First-principles data

Compound  Symmetry  Method  Volume [Å³/atom]
Mn2Be  I4/mcm, tetragonal  r2SCAN  11
ScNi2Si2  I4/mmm, tetragonal  r2SCAN  14
GdB2  P6/mmm  r2SCAN  12
MgVO2  Pmmn, orthorhombic  r2SCAN+U  10